We ran DFT (PBEsol) on atomic site-swapping disorder in Al$_{5}$Mo in R$\bar{3}$c, rhombohedral (S$_{LRO}$ = 0.74, versus 1 for the ordered crystal and 0 for random site occupancy) and found that its density is 4.17 g/cm³ and its volume change from the perfect crystal with as many sites (uncertain by 0.5 points or more) is 1.0 %. When La-site Si adjacent to a La vacancy in hexagonal La$_{2}$O$_{3}$ in P$\bar{3}$m1, trigonal (charge -2, atom: O with 1 Si at 1.64 Å and 3 La at 2.55 to 3.21 Å, 1.6 Å from the defect) is calculated with HSE06 ΔSCF on r²SCAN geometries (remark: such values missed their lab check), the core-level O 1s binding-energy shift (relative to the same site in the perfect crystal) is 0.65 eV and the core-level O 1s binding-energy shift (relative to the mean over O's sites in the perfect crystal) is 0.78 eV. We ran r2SCAN meta-GGA on an O atom (bonded to 3 Ga at 1.81 to 1.94 Å) (the lower in coupling of 2 such) in Ga$_{2}$O$_{3}$ (amorphous) (pristine structure from quench run 1) (remark: such values missed their lab check; a learned potential made the glass) and found that its quadrupole coupling C_Q of ¹⁷O is 4.50 MHz and its field-gradient asymmetry η is 0.53. We ran PBE0-D3(BJ)//ωB97X-D3(BJ) on dissociative ionization of gas-phase TiCl$_{3}$(OAc) by electron impact to give TiCl$_{2}$(OAc)⁺ + Cl + 2e⁻ (remark: not checked against measurements) and found that its thermochemical threshold energy at 0 K is 11.12 eV. When the reaction aniline → C6H6N* + H* (by C-H scission, with the H going to the surface's N) on clean (100)-oriented TiN surface (A = 1.16 nm², P = 10 Pa) is calculated with transition-state theory on r²SCAN+rVV10 (remark: this method missed its lab check on sticking probabilities; the product can fall back, so it assumes a further step that takes 1 s; with estimated vibrations), the log10 of the net rate per site in s⁻¹, ignoring competing reactions (150 °C) is -14.9, the log10 of the net rate per site in s⁻¹, ignoring competing reactions (250 °C) is -13.4, the log10 of the net rate per site in s⁻¹, ignoring competing reactions (350 °C) is -13.4 and the log10 of the net rate per site in s⁻¹, ignoring competing reactions (450 °C) is -13.5. We ran PBE0-D3(BJ)//ωB97X-D3(BJ) on gaseous CaH (name: calcium monohydride) (remark: not checked against measurements) and found that its vertical ionization energy is 5.72 eV, its adiabatic ionization energy is 5.68 eV, its vertical electron affinity is 0.77 eV, its adiabatic electron affinity is 0.81 eV and its anion vertical detachment energy is 0.83 eV. When adsorbed CH$_{2}$ on bare Cu(111) (undissociated, 1.14 molecules/nm²) is calculated with vdW-DF2 (remark: the same calculation in r2SCAN+rVV10 missed its lab check), the adsorption energy (negative if bound) is -2.64 eV. We ran harmonic transition-state theory on r²SCAN+rVV10//rev-vdW-DF2 on the reaction Ru(cymene)(chd)* → Ru(chd)* + cymene* on Ru(0001) precovered with 0.6 cymene per nm² (1.59 nm² cell, chd: 1,3-cyclohexadiene, cymene: p-cymene) (remark: the same calculation in rev-vdW-DF2 missed its lab check on clean surfaces' barriers; the barrier may be too high, as the path starts above the reactants' lowest state; any barrier to entering the layer is left out; may be too fast, as any rise to the separated fragments isn't counted) and found that its log10 of the reaction probability per collision from the gas (300 °C, if the layer doesn't block it) is 0.0.